Simulation summary

## CoAl3O6 (R3), (10-14) surface, no spin
DFT-r2SCAN results
remark: may be polar
surface energy: 2.45 J/m2

## Ca2NaRbI6 (C2/m)
r²SCAN+rVV10 results
E_form: -1.73 eV per atom